Simulation summary

DFT-HSE06 run on AlAs (aluminum arsenide), substitutional B impurity at the Al site, charge state q = 0 finished: boron–arsenic distance for the 4 closest arsenic neighbors = 2.17 Å, k_stretch(B–As) for the 4 nearest As atoms = 4.4 eV/Å²